Computed values

Q: What does PBEsol on r²SCAN geometries give for an Na atom occupying an Ni site in amorphous Ni55W45 (mean over sites) (remark: not checked against measurements; a learned potential made the glass; only 1 site gave a value; sites were chosen for an easy hop of the host's atom)?
A: The attractive interaction energy with a neighbouring Ni vacancy (negative if repulsive) is -0.58 eV.